First-principles data

formula, system, functional, remark, result
rutile TiO2, "(001) film strained 50% of the way to the lattice of MoO2, space group I-4, the ideal rutile cell's axes a ≤ b, single domain at 0 K and fixed strain", r2SCAN+rVV10 with PBEsol's Born charges and ε∞, this method missed its lab check; undoped rutile TiO2 comes out much too soft, ⟨ε_s⟩ 145; out-of-plane static dielectric constant 206; static dielectric constant ε_0 in the a direction 115; static dielectric tensor component ε_bb 115; static permittivity ε_c 206
rupture of the Si–N bond of Si(OH)3-NH2 (a molecular model of silicon nitride) by the OH⁻ anion together with the N(CH3)4⁺ cation in water, "3 further explicit waters, etchant at 1 mol/L, its parts already together, associative path", ωB97M-V/SMD//B3LYP-D4, this method missed its lab check; ωB97M-V's Si-N barriers are far below those from measured etch rates, "gas-phase electronic contribution to the activation free energy at 25 °C 146.5 kJ mol⁻¹; ΔΔG‡_solv (continuum model, 25 °C) -100.9 kJ mol⁻¹; zero-point correction to the Gibbs free energy barrier at 25 °C -0.2 kJ mol⁻¹; thermal enthalpy component of the free energy barrier at 25 °C -3.2 kJ mol⁻¹; contribution of the entropy of activation to ΔG‡ at 25 °C (−TΔS‡) 7.0 kJ mol⁻¹"
amorphous In-Ga-O with In:Ga = 1:2, "O atom (bonded to 3 Ga; 2.84 Å from the defect) at an O vacancy holding one H (charge -1; as H on metal; the missing O was bonded to 2 In and 1 Ga; nearest metals Ga at 1.5 Å, In at 2.0 Å, In at 2.4 Å, Ga at 3.0 Å and Ga at 3.4 Å)", LAK on r2SCAN geometries, "such values missed their lab check; a learned potential made the glass; metals trap two of the electrons, and in HSE06 such forms are almost never as stable as charge +1", ¹⁷O quadrupolar coupling constant C_Q 5.87 MHz
Y on W's site in free-standing monolayer 2H-WS2, -, r2SCAN+rVV10, "a lower bound, as the guest's own compounds aren't counted; not checked against measurements", "E^f[D^0] at the W-rich limit, with hcp Y as the Y reservoir 0.68 eV; E^f[D^0] at the S-rich limit, with hcp Y as the Y reservoir -1.87 eV"